First-principles data

## rhombohedral TaLaSr2O6 (R-3)
DFT-PBEsol results
formation energy per atom: -3.14 eV/atom

## tetragonal Al3Cu2 (I4/mmm)
hybrid DFT (HSE06) results
D(E) averaged from about 0.2 eV below to about 0.2 eV above EF: 0.292 states/eV per atom

## monoclinic AlLa4SbSe2 (P2/m)
HISS results
calculated VBM–CBM gap: 0.00 eV

## RbKZrCl6 (I-4)
HLE16 results
remark: doubtful
directional harmonic mean hole mass ⟨1/mh*⟩⁻¹: 7.630 m_0

## In2ZrI6 (P-31m), at 3 GPa
GLLB-SC results
calculated VBM–CBM gap: 0.67 eV

## rhombohedral GaIn3Se3S (R3m), [11-20]–[0001] shear strain: +1.2%
r2SCAN+D3(BJ) results
mean nearest-neighbour (NN) spacing: 2.568 Å
shortest bond length from Se to its first coordination sphere: 2.509 Å
distance from selenium to the furthest atom in its first coordination sphere: 2.621 Å

## NbSnS4 (C2/m)
DFT (LDA) results
remark: doubtful: it includes the strain energy of another functional's geometry
formation energy per atom: -0.78 eV/atom

## triclinic C7H6ClNO2 (P-1), under 6 GPa
DD-r2SCANH results
calculated VBM–CBM gap: 5.50 eV